Computed values

DD-PBE0 on HSE06 geometries run on β-Ga2O3 (space group C2/m), F on O's site next to Mg on Ga's site, charge +1, spin 1/2, on the O site with 3 Ga at a mean 1.91 Å and the Ga site with 6 O at a mean 2.00 Å, about C1 symmetry, nucleus: Ga with 6 O at 1.93 to 2.11 Å, 2.11 Å from the atom with the most spin (remark: the isotropic part lacks core polarization) finished: A_iso(⁶⁹Ga) = -38.0 MHz, ⁶⁹Ga anisotropic hyperfine parameter b (A∥ = a + 2b) = -0.35 MHz
r2SCAN on HSE06 geometries run on GaN (gallium nitride), Os substituting for Ga, charge 0, spin 1/2, about Cs symmetry, nucleus: Ga with 4 N at 1.95 to 1.96 Å, 3.21 Å from the atom with the most spin (remark: the isotropic part lacks core polarization; in a test radical the isotropic part was over 25% off the all-electron value) finished: A_iso(⁶⁹Ga) = 79.1 MHz, ⁶⁹Ga anisotropic hyperfine parameter b (A∥ = a + 2b) = 2.46 MHz